- Zr3O3N2 (Cm): r²SCAN frequency of the strongest IR mode 435 cm^-1, IR intensity of the most intense mode 3904 km/mol, infrared intensity sum 13532 km/mol, highest LO frequency of the IR-active modes 849 cm^-1